Q: What does r²SCAN+rVV10 give for a freestanding ZrO$_{2}$ membrane with (011) faces and 8 cation layers, derived from the antipolar orthorhombic Pbca polymorph (Miller indices referred to a 10.1 × 5.3 × 5.1 Å cell, 6 H$_{2}$O adsorbed per 74 Å² surface cell on each side) (remark: not checked against measurements)?
A: The mean Bader charge of surface H$_{2}$O species with no bonded cation neighbors is -0.01 e.